Computed values

Crystal & Symmetry & Theory & Result \\
\hline
PuPtIn & P-62m & r2SCAN & magnitude of the spin contribution to the plutonium magnetic moment in the presence of SOC 4.68 μB \\
orthorhombic Sc6PdCu2 & Immm & r2SCAN & saturation magnetisation μ_0M_s 0.049 T; spin polarisation P(EF) 15 % \\
orthorhombic Sc2Ag2Al & Cmmm & r2SCAN & average atomic basin volume of scandium from Bader analysis 12.6 Å³; average atomic basin volume of silver from Bader analysis 23.8 Å³; average atomic basin volume of aluminum from Bader analysis 23.7 Å³ \\
rhombohedral Ba2Au15In2 & R-3m & r2SCAN & reflectivity for light of wavelength 450 nm 49 %; reflectivity for light of wavelength 550 nm 60 %; reflectivity for light of wavelength 633 nm 68 %; reflectivity for light of wavelength 650 nm 69 % \\
CaCuAl6 & P4/mmm & r2SCAN & modulus of the copper nuclear quadrupole coupling e²Qq/h 4.02 MHz; highest Cu NQR frequency 2.01 MHz \\
monoclinic Y4W2Ge3C3 & C2/c & r2SCAN & calculated energy gap 0.00 eV \\
triclinic C12H8Br2N4Ni & P-1 & r²SCAN+rVV10 & a-axis hole mass mh,a 0.39 m_0 \\
tetragonal Sc2CrAuC & P4/mmm & r2SCAN & real part of the dielectric function at 633 nm 1.5; imaginary part of the dielectric function at 633 nm 14 \\
tetragonal MnIr8 & I4/mmm & r2SCAN & slope of ln(magnetic moment) vs. ln(volume) 1.85; bulk modulus −V(∂P/∂V) 328 GPa \\
orthorhombic In6GaBi2 & Amm2 & r²SCAN+rVV10 & absorption cross section per particle volume (C_abs/V) for a small sphere immersed in water, 400 to 700 nm 7.0 μm²/μm³; absorption cross section per particle volume (C_abs/V) for a small sphere immersed in water, 700 to 1350 nm 2.1 μm²/μm³ \\
La8As3PSe4 & R-3m & r²SCAN+rVV10 & electron occupation of the 5d subshell per lanthanum atom 2.0; electron occupation of the 4f subshell per lanthanum atom 0.2; centre of gravity of the occupied La 4f states with respect to the Fermi energy -2.36 eV; electron occupation of the 4s subshell per arsenic atom 1.4; centre of gravity of the occupied As 4s states with respect to the Fermi energy -10.56 eV; electron occupation of the 4p subshell per arsenic atom 3.7 \\
rhombohedral K4SmHo3Se8 & R-3m & r²SCAN+rVV10 & valence-band hole effective mass within the ab plane 0.50 m_0; effective mass of holes in the c direction 2.9 m_0 \\